DFT results

Calculations on a surface Rh atom (bonded to 9 Rh, and to N of the adsorbate; 0.1 Å above the adsorbate-free surface's top heavy atom; one of 4 alike) beside reacted Sn(NMe2)4 (split into C6H18N3Sn (on Rh) and C2H6N (on Rh)) on adsorbate-free Rh (111) facet (surface concentration Γ = 1.01 nm⁻²) with r2SCAN on r2SCAN+rVV10 geometries (remark: other products may be lower) yield a Rh Bader charge (ground state) of 0.12 e, a Q_Bader of Rh (final state, incl. core-hole charge) of -0.01 e and a range of initial-state Rh 3d5/2 core-level shifts among like atoms (max − min) of 0.08 eV.